{"formula": "methylated a-SiO2 (SiOCH model) with 2.8 Si-CH3 and 1.4 OH per nm²", "case": "reaction C2H3O2* + HCl → AcOH + Cl* at a full inhibitor layer of acetic acid (bound by AcOH + OH* → C2H3O2* + H2O; 0.7 per nm²), cell footprint 1.45 nm², gas pressure set to 10 Pa", "xc": "transition-state theory on r2SCAN+rVV10", "remark": "this method missed its lab check on layers' densities and losses; a higher saddle may lie on the way; one patch of a glass that a learned potential made; the saddle covers only part of the step; the slab may have a lower form", "lg(r_net / s⁻¹) per site, competing pathways excluded, T = 150 °C": -4.9, "lg(r_net / s⁻¹) per site, competing pathways excluded, T = 250 °C": -3.9, "lg(r_net / s⁻¹) per site, competing pathways excluded, T = 350 °C": -3.2, "lg(r_net / s⁻¹) per site, competing pathways excluded, T = 450 °C": -2.7}
{"formula": "bare (111) face of copper", "case": "reaction Ru(EtCp)2 → Ru(EtCp)* + EtCp* (Ru(EtCp)2 = bis(ethylcyclopentadienyl)ruthenium) at a full inhibitor layer of 1,2-ethanedithiol (bound by ethanedithiol → C2H5S2* + ½ H2; 6.1 per nm²), cell footprint 1.48 nm², gas pressure set to 10 Pa", "xc": "transition-state theory on rev-vdW-DF2//r2SCAN+rVV10", "remark": "not checked against measurements; a surface atom is drawn up, over an unknown barrier; from a constrained structure, not a true saddle; with estimated vibrations", "log10 of the rate constant from the adsorbed state in s⁻¹ at 250 °C": -13.3}
{"formula": "bare (110) face of tungsten", "case": "reaction Hf(MeCp)2Me(OMe) → C14H19HfO* + H* (by C-H scission; Hf(MeCp)2Me(OMe) = methoxo(methyl)bis(methylcyclopentadienyl)hafnium) at a full inhibitor layer of aniline (bound by aniline → C6H6N* + ½ H2; 2.7 per nm²), simulation cell cross-section 1.48 nm²", "xc": "r2SCAN+rVV10", "remark": "not checked against measurements", "TS energy relative to separated reactants [eV]": -0.09, "reaction barrier from the adsorbed state [eV]": 0.91, "ΔE‡ shift of the TS level by the inhibitor (inhibited − uninhibited, best site on each) [eV]": 2.85, "energy of the adsorbed products relative to the separated reactants [eV]": -1.07}
{"formula": "amorphous HfO2 with 6.7 OH per nm²", "case": "reaction [C7H17NO2Si]H* + Hf(NMe2)4 → [C7H17NO2Si]Hf(NMe2)3* + HNMe2 (Hf(NMe2)4 = tetrakis(dimethylamido)hafnium) at a full inhibitor layer of (3-aminopropyl)triethoxysilane (bound by APTES + H* → SiC7H18NO2* + C2H6O; 1.7 per nm²), less one molecule per cell,, 1.19 nm² cell", "xc": "optB88-vdW//r2SCAN+rVV10", "remark": "not checked against measurements; one patch of a glass that a learned potential made; the reference layer relaxed to a lower form", "TS energy relative to separated reactants [eV]": 0.07, "reaction barrier from the adsorbed state [eV]": 1.70, "energy of the adsorbed products relative to the separated reactants [eV]": -0.76, "net reaction energy with reactants and products at infinite separation [eV]": -0.18}
{"formula": "NH-terminated TiN(111) (a full NH monolayer on the sites of the next N layer)", "case": "reaction N-H* + HfCp(NMe2)3 → N-Hf(C5H5)(NMe2)2* + HNMe2 (HfCp(NMe2)3 = (cyclopentadienyl)tris(dimethylamido)hafnium), simulation cell cross-section 0.93 nm²", "xc": "r2SCAN+rVV10", "remark": "crowded by its periodic images; the saddle covers only part of the step", "Bader charge of the reacting H atom at the transition state [e]": 0.46, "Bader charge of the reacting Hf atom at the transition state [e]": 2.42}
{"formula": "0.25 ML O(hcp)/Ru(0001) in the (2×2) phase", "case": "reaction MoO2Cl2 → MoO2Cl* + Cl* at a full inhibitor layer of aniline (bound by aniline → C6H6N* + ½ H2; 4.0 per nm²), cell footprint 1.76 nm², gas pressure set to 10 Pa", "xc": "transition-state theory on r2SCAN+rVV10", "remark": "not checked against measurements; from a constrained structure, not a true saddle; the inhibitors move aside, over an unknown barrier; the top may be a constrained point on the way into the layer; with estimated vibrations", "Arrhenius Ea of the reaction from the adsorbed state at 400 °C [eV]": 1.12, "log10 of the prefactor of the reaction from the adsorbed state in s⁻¹ at 400 °C": 12.5, "log10 of the rate constant from the adsorbed state in s⁻¹ at 400 °C": 4.1, "log10(k_−1/s⁻¹) for the reverse step at 400 °C": 10.5, "base-10 logarithm of the per-site forward rate in s⁻¹ at 400 °C, assuming no reverse reaction": -3.8}